Ra2GeO4 (space group I4/mmm), (001) surface, film thickness 13.3 Å by r2SCAN+D3(BJ) → surface energy σ 0.43 J m-2
La3NPBi (space group P2_1/m), (010) surface, film thickness 6.5 Å by r2SCAN → surface energy σ 1.01 J m-2
fluorite-type mercuric fluoride, (110) surface, film thickness 3.9 Å by MACE-MPA-0+D3(BJ) (machine-learned potential) → surface energy σ 0.47 J m-2
Pd8As2P (space group C2/m), (100) surface, film thickness 6.7 Å by PET-MAD-S 1.6 (machine-learned potential) → surface energy σ 1.14 J m-2
PtSbAs (space group P2_13), (001) surface, film thickness 15.6 Å by PET-MAD-S 1.6 (machine-learned potential) → surface energy σ 1.02 J m-2
InCu2Lu2 (space group P4/mbm), (100) surface, film thickness 7.2 Å by PBEsol → surface energy σ 1.52 J m-2
Ti2Bi (space group I4/mmm), (100) surface, 4.1 Å film by HISS (remark: doubtful: it includes the strain energy of another functional's geometry) → surface energy σ 1.36 J m-2
RhLa2 (space group R-3m), (11-20) surface, film thickness 6.4 Å by PBEsol → surface energy σ 1.00 J m-2
Pd2Ba3Ge4 (space group C2/m), (110) surface, film thickness 4.0 Å by PBEsol → surface energy σ 0.76 J m-2
PdNi3 (space group C2/m), (010) surface, 7.7 Å film by HSE06 (remark: doubtful: it includes the strain energy of another functional's geometry) → surface energy σ 1.66 J m-2
Sn2RhLa (space group Cmcm), (001) surface, film thickness 9.2 Å by HSE06 (remark: doubtful: it includes the strain energy of another functional's geometry) → surface energy σ 1.04 J m-2
PrKS2 (space group R-3m), (11-20) surface, film thickness 4.1 Å by MS0 → surface energy σ 0.50 J m-2
cubic Ca2Sn (space group Fm-3m), (311) surface, 11.3 Å film by r2SCAN+SOC (remark: doubtful: it includes the strain energy of another functional's geometry) → surface energy σ 1.03 J m-2
InAg2Au (space group P-3m1), (10-10) surface, film thickness 13.1 Å by HSEsol (remark: doubtful: it includes the strain energy of another functional's geometry) → surface energy σ 0.55 J m-2
WNbTa4 (space group P4/mmm), (110) surface, film thickness 6.9 Å by PBEsol → surface energy σ 2.72 J m-2
Sr2Au3Al6 (space group P-62m), (10-10) surface, 20.6 Å film by vdW-DF2 (remark: doubtful: it includes the strain energy of another functional's geometry) → surface energy σ 1.11 J m-2
CN (space group Pnnm), (010) surface, film thickness 7.9 Å by BLYP+D3(BJ) (remark: doubtful: it includes the strain energy of another functional's geometry) → surface energy σ 2.32 J m-2
gallium arsenide (space group P4_2/mnm), (100) surface, film thickness 13.8 Å by PBEsol+D3(BJ) (remark: doubtful: it includes the strain energy of another functional's geometry) → surface energy σ 0.68 J m-2 [measured: GaAs (F-43m): surface energy = 0.87 J/m² ((110) face, fracture energy, fracture experiments)]
TiTa4C5 (space group Immm), (010) surface, film thickness 8.8 Å by N12 (remark: doubtful: it includes the strain energy of another functional's geometry) → surface energy σ 1.79 J m-2
CuV9 (space group Cmmm), (010) surface, film thickness 5.9 Å by r2SCAN → surface energy σ 2.60 J m-2
Al2InNi3 (space group P4/mmm), (110) surface, film thickness 4.1 Å by HSE06 (remark: doubtful: it includes the strain energy of another functional's geometry) → surface energy σ 1.55 J m-2
Sn2Au2LaBa (space group P-3m1), (11-20) surface, film thickness 9.6 Å by PBEsol → surface energy σ 0.91 J m-2
BiSc5 (space group Cmmm), (010) surface, film thickness 20.9 Å by HSE06 (remark: doubtful: it includes the strain energy of another functional's geometry) → surface energy σ 1.49 J m-2
ZnAg2SiO4 (space group I-4), (100) surface, film thickness 4.9 Å by MACE-MPA-0+D3(BJ) (machine-learned potential) → surface energy σ 0.89 J m-2
TiNi (space group P2_1/m), (100) surface, film thickness 5.6 Å by HSE06 (remark: doubtful: it includes the strain energy of another functional's geometry) → surface energy σ 2.30 J m-2
CoAgF4 (space group Cmmm), (010) surface, film thickness 14.5 Å by MACE-MPA-0 (machine-learned potential) (remark: not the ground state) → surface energy σ 0.08 J m-2
Sn4AuNi (space group P2_1/c), (001) surface, film thickness 9.9 Å by PBEsol → surface energy σ 0.45 J m-2
In2MgAs2 (space group P6_3/mmc), (10-10) surface, film thickness 10.5 Å by LDA (remark: doubtful: it includes the strain energy of another functional's geometry) → surface energy σ 1.09 J m-2
Be2HgZnS4 (space group Cm), (010) surface, 5.5 Å film by r2SCAN → surface energy σ 0.39 J m-2
AuYCaGe (space group F-43m), (110) surface, film thickness 7.5 Å by LDA (remark: doubtful: it includes the strain energy of another functional's geometry) → surface energy σ 1.10 J m-2
U2Co2In (space group P4/mbm), (100) surface, 14.6 Å film by MACE-MPA-0 (machine-learned potential) → surface energy σ 1.58 J m-2
La2Mn2O3Se2 (space group I4/mmm), (100) surface, 6.0 Å film by WC (remark: not the ground state; doubtful: it includes the strain energy of another functional's geometry) → surface energy σ 1.03 J m-2